Computed values

β-Si$_3$N$_4$(0001) slab capped with 6.0 NH$_2$/nm² and 6.0 NH/nm², etch step (*N)2(*NH)Hf(NH2) + HF(g) → (*N)2(*NH)HfF + NH3(g) (HF replacing NH2; Hf in place of the reacting Si atom; the site also has a dative bond to *NH), 1.50 nm² cell | RPBE//r2SCAN+rVV10 (remark: r2SCAN+rVV10 missed its lab check on barriers; a higher saddle may lie on the way; the saddle covers only a later part of the step; the saddle covers only part of the step; the saddle may be that of another motion) | E$_a$,rev (from adsorbed products) 0.26 eV
amorphous InGaZnO$_4$ containing one interstitial O$_2$ molecule | HSE (remark: a learned potential made the glass; not checked against measurements; it may sooner change its charge at most sites; a lower hop is often missed; one hop doesn't show how mobile it is; the sites that gave a value needn't be typical) | std. dev. among sites neighboring voids of the lowest single-hop E$_a$ for O$_2$ migration (charge 0) 0.81 eV
gaseous MoCl(OMe), name: chloro(methoxo)molybdenum | G0W0@ωB97X-D3(BJ)//ωB97X-D3(BJ) (remark: not checked against measurements) | binding energy of the occupied level numbered 13 from the HOMO, degenerate sets counted once 15.8 eV | binding energy of the occupied level numbered 14 from the HOMO, degenerate sets counted once 16.1 eV | binding energy of the occupied level numbered 15 from the HOMO, degenerate sets counted once 22.3 eV | binding energy of the occupied level numbered 16 from the HOMO, degenerate sets counted once 23.8 eV | binding energy of the occupied level numbered 17 from the HOMO, degenerate sets counted once 30.5 eV
amorphous multicomponent oxide with In, Ga and Zn cations in a mole ratio of 1:3:6, Zn atom (bonded to 4 O; 3.71 Å from the defect) at an O vacancy (charge +2; the missing O was bonded to 1 Ga and 3 Zn; nearest metals Zn at 2.3 Å, Zn at 2.5 Å, Zn at 2.6 Å, Ga at 2.8 Å and Zn at 3.2 Å) | HSE06 on r2SCAN geometries (remark: such values missed their lab check; a learned potential made the glass; includes a lasting rearrangement of the glass) | C_Q(⁶⁷Zn) -18.2 MHz
oxidation by aqueous ClO⁻ of the Ge–Ge bond in germanium modeled as a GeH(OH)$_2$–GeH$_3$ cluster, 3 further explicit waters, etchant at 1 mol/L, multistep oxidation | ωB97M-V/SMD//B3LYP-D4 (remark: this method missed its lab check) | relative electronic energy of the pre-reactive complex (separated reactants set to zero) -49.7 kJ mol⁻¹ | adduct-intermediate electronic energy measured from the reactants at infinite separation -42.9 kJ mol⁻¹ | electronic energy of the second transition state relative to the separated reactants (Ge-O forms, Ge-Ge breaks and O-Cl breaks) 11.8 kJ/mol | electronic energy of the product complex relative to the isolated reactants -426.5 kJ mol⁻¹
wurtzite BeO (P6$_3$mc), B$_\text{Be}$-H$_\text{i}$ complex, charge -2, atom: O with 3 Be at 1.57 to 1.67 Å and 1 B at 1.59 Å, 1.6 Å from the defect | PBEsol ΔSCF on r2SCAN geometries (remark: such values missed their lab check) | O 1s binding energy shift with respect to the pristine bulk -1.15 eV
initially adsorbate-free 4H-SiC(11-20) bearing 7.5 adsorbed HBr per nm², removal of one surface atom as SiBr(g), 1.07 nm² cell | HSE06//r2SCAN+rVV10 (remark: not checked against measurements; an upper bound) | energy of removal at the most favourable site found, using surface ligands where any are needed 7.74 eV
cubic CdS (F-43m), Ni$_\text{i}$ defect, in the growth that favours it most, with chemical potentials relative to the elements of 0 eV for Ni | r2SCAN with HSE06 band edges (remark: a lower state may be missing; not checked against measurements) | defect formation energy of the +2 charge state for E$_F$ at the valence band edge -0.76 eV | defect formation energy of the +1 charge state for E$_F$ at the valence band edge -0.01 eV | defect formation energy of the 0 charge state for E$_F$ at the valence band edge 1.85 eV | formation energy with the Fermi level at midgap 1.05 eV